Relaxed structures from a DFT study of Cu on Ga's site at the As core of the Lomer edge dislocation in GaAs (F-43m)

They can include metastable forms and reference structures, such as a clean host or a free molecule. Learned potentials proposed many of the starting structures, and made any amorphous part.

The defect in the dipole's cell (As280CuGa279), relaxed in r2SCAN:
560
Lattice="19.9079 -20.1493 -2.0116 19.9108 20.1493 1.9971 0 0 16.0337" pbc="T T T"
Ga 19.954 -18.001 -0.01
As 22.049 -16.563 -0.012
As 18.081 -16.501 -0.011
Ga 24.451 -12.281 -0.011
Ga 20.459 -12.246 -0.012
Ga 16.559 -12.142 -0.01
Ga 12.638 -11.98 -0.007
As 26.522 -10.882 -0.008
As 18.543 -10.752 -0.01
As 22.469 -10.81 -0.011
As 10.619 -10.671 -0.005
As 14.645 -10.677 -0.01
Ga 8.621 -6.674 -0.001
Ga 12.605 -6.675 -0.009
Ga 16.517 -6.563 -0.01
Ga 20.395 -6.474 -0.009
Ga 24.419 -6.455 -0.008
Ga 28.549 -6.341 -0.02
Ga 32.508 -6.341 -0.02
As 10.617 -5.368 -0.003
As 6.715 -5.226 -0.001
As 14.515 -5.225 -0.006
As 18.373 -5.036 -0.007
As 22.338 -5.025 -0.007
As 26.389 -4.97 0.004
As 34.667 -4.972 0
Ga 9.391 -1.244 -0.005
Ga 11.826 -1.247 0
Ga 5.545 -0.823 -0.003
Ga 15.678 -0.823 -0.004
Ga 1.534 -0.74 -0.001
Ga 19.698 -0.74 -0.005
Ga 23.742 -0.694 -0.001
Ga 33.242 -0.663 0.045
Ga 37.314 -0.695 -0.008
As 30.528 -4.801 0.097
Ga 27.816 -0.663 0.051
As 19.554 -19.398 1.994
Ga 18.303 -15.092 1.993
Ga 22.269 -15.14 1.992
As 20.339 -13.668 1.992
As 24.356 -13.738 1.991
As 16.481 -13.517 1.994
Ga 18.552 -9.359 1.994
Ga 22.483 -9.361 1.993
Ga 26.534 -9.377 1.993
Ga 30.528 -9.381 1.994
Ga 10.617 -9.33 1.999
Ga 14.642 -9.332 1.994
As 8.605 -8.015 2.004
As 12.632 -8.017 1.996
As 16.593 -7.932 1.995
As 20.489 -7.898 1.995
As 24.484 -7.924 1.994
As 28.525 -7.857 1.994
Ga 10.606 -4.037 2
Ga 6.831 -3.864 2.005
Ga 14.389 -3.864 1.996
Ga 18.171 -3.624 1.996
Ga 22.149 -3.59 1.996
Ga 26.28 -3.472 1.994
Ga 34.774 -3.476 1.992
Cu 30.528 -3.329 1.993
As 8.784 -2.521 1.997
As 12.438 -2.522 2.007
As 5.11 -2.215 2.001
As 16.116 -2.214 2.001
As 20.055 -2.144 1.998
As 24.067 -2.114 1.996
As 28.303 -2.067 1.995
As 32.753 -2.065 1.99
As 36.984 -2.115 1.989
Ga 8.188 1.907 1.998
Ga 13.034 1.905 2.004
Ga 4.059 2.099 2
Ga 17.17 2.096 2.002
Ga 21.19 2.147 2
Ga 25.123 2.206 1.998
Ga 35.936 2.207 1.988
Ga 28.8 2.666 1.993
Ga 32.26 2.667 1.992
As 10.615 3.102 2.002
As 6.246 3.464 1.998
As 14.985 3.457 2.006
As 19.093 3.581 2.004
As 23.066 3.646 2.001
As 26.776 3.929 1.996
As 34.283 3.93 1.99
As 30.529 4.273 1.993
Ga 8.61 7.724 2.001
Ga 12.627 7.724 2.002
Ga 16.692 7.865 2.004
Ga 20.685 7.899 2.003
Ga 24.588 8.007 1.999
Ga 28.51 8.169 1.995
As 10.618 9.245 2.003
As 14.623 9.266 2.004
As 18.675 9.334 2.003
As 22.602 9.394 2.001
As 26.503 9.473 1.998
Ga 24.625 13.585 2
Ga 16.73 13.693 2.002
Ga 20.75 13.674 2
As 18.806 15.124 2
As 22.77 15.11 1.998
As 30.527 -4.801 3.889
Ga 27.816 -0.663 3.939
Ga 33.241 -0.663 3.936
Ga 19.952 -18.002 3.997
As 22.048 -16.564 3.996
As 18.079 -16.503 3.998
Ga 24.45 -12.281 3.995
Ga 20.458 -12.247 3.997
Ga 16.558 -12.142 3.998
Ga 12.637 -11.98 4.001
As 26.522 -10.882 3.995
As 18.543 -10.752 3.998
As 22.468 -10.81 3.996
As 10.619 -10.671 4.004
As 14.645 -10.677 3.999
Ga 8.621 -6.674 4.008
Ga 12.605 -6.675 3.999
Ga 16.517 -6.563 3.999
Ga 20.394 -6.474 3.998
Ga 24.419 -6.455 3.996
Ga 28.549 -6.341 4.007
Ga 32.507 -6.341 4.006
As 10.617 -5.368 4.005
As 6.715 -5.226 4.008
As 14.515 -5.225 4.002
As 18.373 -5.036 4
As 22.338 -5.025 3.998
As 26.388 -4.97 3.985
As 34.666 -4.972 3.984
Ga 9.392 -1.244 4.004
Ga 11.826 -1.246 4.008
Ga 5.546 -0.823 4.005
Ga 15.678 -0.823 4.004
Ga 1.534 -0.739 4.005
Ga 19.698 -0.74 4.002
Ga 23.742 -0.695 3.995
Ga 37.314 -0.695 3.986
As 7.745 0.523 4.001
As 13.482 0.519 4.011
As 3.675 0.696 4.004
As 17.557 0.693 4.007
As 21.59 0.75 4.004
As 25.625 0.831 4.001
As 35.432 0.832 3.991
As 29.282 1.323 3.994
As 31.774 1.323 3.992
Ga 10.617 4.637 4.005
Ga 6.413 4.911 4.003
Ga 14.818 4.907 4.008
Ga 18.872 5.006 4.007
Ga 22.843 5.055 4.005
Ga 26.682 5.3 3.998
Ga 34.378 5.3 3.992
Ga 30.53 5.57 3.995
As 8.587 6.212 4.005
As 12.648 6.212 4.006
As 16.786 6.405 4.009
As 20.806 6.476 4.008
As 24.667 6.631 4.003
As 28.52 6.837 3.999
As 32.539 6.838 3.994
Ga 14.614 10.771 4.005
Ga 18.663 10.785 4.006
Ga 22.592 10.788 4.005
Ga 26.503 10.818 4.003
As 16.662 12.223 4.005
As 20.655 12.248 4.004
As 24.552 12.215 4.003
As 12.622 12.292 4.005
Ga 22.968 16.524 4.002
Ga 18.995 16.562 4.002
As 21.088 18.004 3.999
Ga 30.528 -3.444 5.947
As 19.547 -19.401 6.001
Ga 18.301 -15.094 6.002
Ga 22.267 -15.141 6
As 20.337 -13.669 6.001
As 24.354 -13.74 5.998
As 16.48 -13.517 6.003
Ga 18.551 -9.359 6.002
Ga 22.48 -9.363 6
Ga 26.522 -9.393 6.003
Ga 10.617 -9.33 6.008
Ga 14.641 -9.332 6.002
As 8.606 -8.015 6.012
As 12.632 -8.016 6.005
As 16.592 -7.931 6.004
As 20.488 -7.899 6.002
As 24.482 -7.926 5.998
As 28.518 -7.881 5.995
Ga 10.606 -4.036 6.008
Ga 6.83 -3.864 6.013
Ga 14.39 -3.864 6.004
Ga 18.174 -3.624 6.004
Ga 22.153 -3.593 6.001
Ga 26.254 -3.524 5.988
Ga 34.805 -3.523 5.986
As 8.783 -2.521 6.005
As 12.438 -2.522 6.015
As 5.107 -2.215 6.009
As 16.118 -2.214 6.009
As 20.06 -2.145 6.006
As 24.075 -2.115 6
As 36.979 -2.114 5.993
As 28.24 -2.025 5.983
As 32.815 -2.028 5.979
Ga 8.187 1.907 6.007
Ga 13.035 1.905 6.013
Ga 4.057 2.098 6.008
Ga 17.172 2.095 6.01
Ga 21.192 2.146 6.007
Ga 25.128 2.204 6.001
Ga 35.932 2.205 5.99
Ga 28.797 2.668 5.988
Ga 32.262 2.668 5.986
As 10.615 3.102 6.009
As 6.245 3.463 6.006
As 14.986 3.457 6.014
As 19.095 3.581 6.012
As 23.068 3.643 6.011
As 26.775 3.931 6.003
As 34.283 3.931 5.997
As 30.53 4.272 5.998
Ga 8.61 7.724 6.009
Ga 12.627 7.724 6.01
Ga 16.693 7.865 6.011
Ga 20.686 7.899 6.011
Ga 24.588 8.007 6.007
Ga 28.511 8.169 6.002
As 10.619 9.245 6.007
As 14.623 9.266 6.008
As 18.676 9.334 6.011
As 22.602 9.394 6.009
As 26.503 9.473 6.007
Ga 24.625 13.585 6.008
Ga 16.729 13.693 6.006
Ga 20.75 13.674 6.008
As 18.806 15.124 6.004
As 22.77 15.11 6.005
Ga 19.948 -18.004 8.006
As 22.044 -16.565 8.003
As 18.073 -16.508 8.005
Ga 24.446 -12.287 8.005
Ga 20.457 -12.247 8.004
Ga 16.557 -12.142 8.007
Ga 12.637 -11.98 8.01
As 26.518 -10.891 8.005
As 18.542 -10.753 8.006
As 22.467 -10.811 8.004
As 10.619 -10.671 8.012
As 14.644 -10.677 8.007
Ga 8.621 -6.673 8.016
Ga 12.605 -6.675 8.008
Ga 16.517 -6.562 8.007
Ga 20.393 -6.475 8.006
Ga 24.404 -6.468 8.004
Ga 28.487 -6.392 8.004
Ga 32.57 -6.393 8.002
As 10.617 -5.367 8.013
As 6.715 -5.226 8.016
As 14.515 -5.225 8.011
As 18.373 -5.036 8.009
As 22.337 -5.025 8.006
As 26.375 -4.976 8.002
As 34.68 -4.977 7.999
As 30.528 -4.867 8.006
Ga 9.391 -1.243 8.012
Ga 11.826 -1.246 8.016
Ga 5.543 -0.824 8.014
Ga 15.68 -0.823 8.012
Ga 1.528 -0.742 8.014
Ga 19.704 -0.742 8.01
Ga 23.748 -0.703 8.005
Ga 37.308 -0.702 7.997
Ga 27.838 -0.644 7.99
Ga 33.221 -0.644 7.985
As 7.743 0.522 8.009
As 13.483 0.518 8.018
As 3.67 0.695 8.012
As 17.561 0.692 8.014
As 21.597 0.747 8.011
As 25.635 0.822 8.007
As 35.423 0.823 7.997
As 29.285 1.34 8.002
As 31.773 1.34 8.001
Ga 10.617 4.634 8.014
Ga 6.411 4.909 8.011
Ga 14.82 4.905 8.016
Ga 18.874 5.004 8.015
Ga 22.845 5.053 8.014
Ga 26.683 5.301 8.007
Ga 34.376 5.301 8
Ga 30.53 5.569 8.002
As 8.586 6.21 8.011
As 12.649 6.209 8.013
As 16.788 6.404 8.016
As 20.808 6.475 8.016
As 24.668 6.631 8.012
As 28.521 6.837 8.007
As 32.538 6.838 8.002
Ga 10.62 10.75 8.017
Ga 14.624 10.756 8.015
Ga 18.666 10.783 8.014
Ga 22.593 10.788 8.013
Ga 26.503 10.818 8.011
As 16.664 12.221 8.009
As 20.656 12.247 8.012
As 24.553 12.216 8.012
As 12.629 12.268 8.006
Ga 22.965 16.523 8.009
Ga 18.992 16.556 8.007
As 21.082 18.004 8.006
As 19.547 -19.401 10.012
Ga 18.301 -15.094 10.009
Ga 22.266 -15.143 10.008
As 20.337 -13.67 10.008
As 24.352 -13.743 10.008
As 16.48 -13.517 10.011
Ga 18.55 -9.36 10.01
Ga 22.477 -9.366 10.009
Ga 26.515 -9.401 10.01
Ga 10.617 -9.33 10.016
Ga 14.641 -9.332 10.011
As 8.606 -8.015 10.021
As 12.632 -8.016 10.013
As 16.592 -7.931 10.012
As 20.488 -7.898 10.011
As 24.48 -7.929 10.01
As 28.516 -7.887 10.01
Ga 10.606 -4.036 10.017
Ga 6.829 -3.864 10.022
Ga 14.391 -3.864 10.013
Ga 18.175 -3.625 10.013
Ga 22.153 -3.596 10.012
Ga 26.246 -3.53 10.011
Ga 34.812 -3.53 10.009
Ga 30.53 -3.389 10.01
As 8.783 -2.521 10.014
As 12.438 -2.522 10.024
As 5.106 -2.215 10.018
As 16.119 -2.214 10.017
As 20.062 -2.145 10.015
As 24.077 -2.116 10.013
As 36.978 -2.116 10.006
As 28.237 -2.025 10.012
As 32.82 -2.025 10.008
Ga 8.185 1.906 10.015
Ga 13.036 1.904 10.021
Ga 4.054 2.097 10.017
Ga 17.175 2.094 10.018
Ga 21.196 2.143 10.016
Ga 25.136 2.198 10.015
Ga 35.922 2.199 10.004
Ga 28.797 2.672 10.01
Ga 32.262 2.672 10.009
As 10.615 3.1 10.017
As 6.243 3.462 10.014
As 14.988 3.455 10.022
As 19.098 3.579 10.02
As 23.074 3.639 10.018
As 26.775 3.932 10.012
As 34.283 3.933 10.007
As 30.529 4.274 10.009
Ga 8.607 7.716 10.018
Ga 12.63 7.715 10.019
Ga 16.698 7.859 10.021
Ga 20.688 7.898 10.019
Ga 24.589 8.007 10.016
Ga 28.511 8.169 10.011
As 10.619 9.234 10.017
As 14.627 9.257 10.018
As 18.677 9.333 10.018
As 22.603 9.393 10.018
As 26.504 9.473 10.015
Ga 24.625 13.585 10.016
Ga 16.743 13.68 10.014
Ga 20.752 13.672 10.016
As 18.808 15.123 10.013
As 22.77 15.111 10.014
Ga 19.951 -18.002 12.016
As 22.047 -16.564 12.013
As 18.078 -16.503 12.013
Ga 24.446 -12.287 12.012
Ga 20.457 -12.248 12.013
Ga 16.558 -12.142 12.015
Ga 12.637 -11.98 12.019
As 26.518 -10.891 12.015
As 18.543 -10.752 12.014
As 22.467 -10.812 12.014
As 10.619 -10.671 12.02
As 14.645 -10.677 12.015
Ga 8.621 -6.673 12.025
Ga 12.605 -6.675 12.016
Ga 16.516 -6.563 12.015
Ga 20.393 -6.475 12.016
Ga 24.404 -6.468 12.017
Ga 28.487 -6.393 12.017
Ga 32.57 -6.393 12.018
As 10.617 -5.367 12.022
As 6.715 -5.226 12.025
As 14.515 -5.225 12.019
As 18.373 -5.036 12.018
As 22.337 -5.025 12.018
As 26.375 -4.976 12.02
As 34.68 -4.977 12.018
As 30.528 -4.867 12.014
Ga 9.391 -1.243 12.02
Ga 11.826 -1.246 12.025
Ga 5.542 -0.824 12.023
Ga 15.68 -0.823 12.021
Ga 1.528 -0.742 12.024
Ga 19.704 -0.742 12.02
Ga 23.748 -0.703 12.022
Ga 37.309 -0.701 12.014
Ga 27.838 -0.644 12.034
Ga 33.221 -0.643 12.03
As 7.743 0.522 12.018
As 13.483 0.518 12.027
As 3.67 0.695 12.021
As 17.561 0.692 12.024
As 21.597 0.747 12.021
As 25.635 0.822 12.022
As 35.423 0.823 12.013
As 29.285 1.34 12.018
As 31.773 1.34 12.017
Ga 10.617 4.631 12.022
Ga 6.41 4.907 12.019
Ga 14.821 4.902 12.025
Ga 18.876 5.002 12.024
Ga 22.846 5.053 12.021
Ga 26.683 5.3 12.019
Ga 34.376 5.301 12.013
Ga 30.53 5.569 12.016
As 8.585 6.206 12.021
As 12.65 6.205 12.023
As 16.79 6.401 12.025
As 20.808 6.474 12.023
As 24.668 6.631 12.02
As 28.522 6.837 12.016
As 32.538 6.837 12.011
Ga 10.62 10.74 12.022
Ga 14.632 10.748 12.022
Ga 18.669 10.78 12.023
Ga 22.594 10.787 12.022
Ga 26.504 10.818 12.019
As 16.667 12.218 12.021
As 20.657 12.247 12.021
As 24.553 12.216 12.02
As 12.631 12.262 12.021
Ga 22.964 16.523 12.018
Ga 18.992 16.553 12.019
As 21.08 18.003 12.016
As 19.553 -19.398 14.02
Ga 18.303 -15.092 14.018
Ga 22.269 -15.14 14.018
As 20.339 -13.668 14.017
As 24.355 -13.739 14.018
As 16.481 -13.517 14.02
Ga 18.551 -9.359 14.019
Ga 22.48 -9.363 14.019
Ga 26.522 -9.393 14.017
Ga 10.617 -9.33 14.024
Ga 14.641 -9.332 14.019
As 8.606 -8.015 14.029
As 12.632 -8.016 14.021
As 16.592 -7.932 14.02
As 20.488 -7.899 14.02
As 24.482 -7.926 14.023
As 28.518 -7.881 14.026
Ga 10.606 -4.036 14.025
Ga 6.83 -3.864 14.03
Ga 14.39 -3.864 14.021
Ga 18.174 -3.624 14.022
Ga 22.153 -3.593 14.024
Ga 26.254 -3.524 14.035
Ga 34.805 -3.523 14.031
As 8.783 -2.521 14.022
As 12.438 -2.522 14.032
As 5.107 -2.215 14.027
As 16.118 -2.214 14.026
As 20.06 -2.145 14.025
As 24.075 -2.115 14.027
As 36.979 -2.114 14.019
As 28.241 -2.025 14.041
As 32.815 -2.027 14.037
Ga 8.186 1.906 14.024
Ga 13.035 1.904 14.03
Ga 4.056 2.098 14.026
Ga 17.172 2.095 14.027
Ga 21.192 2.145 14.026
Ga 25.128 2.204 14.028
Ga 35.932 2.205 14.019
Ga 28.797 2.668 14.032
Ga 32.262 2.668 14.031
As 10.615 3.1 14.027
As 6.244 3.462 14.023
As 14.986 3.455 14.031
As 19.096 3.58 14.029
As 23.068 3.643 14.025
As 26.776 3.931 14.022
As 34.283 3.931 14.016
As 30.53 4.272 14.02
Ga 8.607 7.715 14.025
Ga 12.63 7.715 14.026
Ga 16.697 7.859 14.028
Ga 20.687 7.898 14.027
Ga 24.589 8.006 14.024
Ga 28.511 8.169 14.02
As 10.619 9.234 14.027
As 14.627 9.257 14.027
As 18.677 9.332 14.028
As 22.603 9.393 14.026
As 26.504 9.473 14.023
Ga 24.625 13.585 14.025
Ga 16.744 13.68 14.027
Ga 20.752 13.672 14.025
As 18.808 15.123 14.025
As 22.77 15.111 14.023
Ga 30.529 -3.444 14.073
As 7.745 0.523 16.027
As 13.482 0.518 16.036
As 3.674 0.696 16.03
As 17.557 0.693 16.032
As 21.59 0.75 16.029
As 25.625 0.831 16.028
As 35.432 0.833 16.018
As 29.283 1.323 16.026
As 31.775 1.323 16.026
Ga 10.617 4.635 16.031
Ga 6.412 4.909 16.028
Ga 14.819 4.905 16.034
Ga 18.873 5.005 16.033
Ga 22.843 5.055 16.03
Ga 26.682 5.3 16.027
Ga 34.378 5.3 16.021
Ga 30.53 5.57 16.024
As 8.586 6.21 16.031
As 12.649 6.209 16.033
As 16.787 6.404 16.035
As 20.806 6.476 16.032
As 24.667 6.631 16.028
As 28.52 6.837 16.024
As 32.539 6.838 16.02
Ga 10.62 10.75 16.027
Ga 14.624 10.756 16.029
Ga 18.666 10.783 16.032
Ga 22.593 10.788 16.03
Ga 26.503 10.818 16.028
As 16.664 12.22 16.033
As 20.656 12.247 16.03
As 24.552 12.215 16.028
As 12.629 12.268 16.037
Ga 22.965 16.523 16.028
Ga 18.993 16.556 16.031
As 21.082 18.004 16.026
